When gaseous ZrClI⁺ (doublet, cation of: chloroiodozirconium) is calculated with ωB97X-D3(BJ), the internuclear separation R(Zr–Cl) is 2.250 Å, the internuclear separation R(Zr–I) is 2.569 Å and the ∠Cl–Zr–I is 111 degrees.